Formula	Space group	Functional	Theoretical widest band gap in the vicinity of the Fermi level [eV]	Theoretical energy gap between occupied and unoccupied states [eV]
BaTa$_{2}$As$_{2}$O$_{11}$	R$\bar{3}$m	LDA	2.714	2.714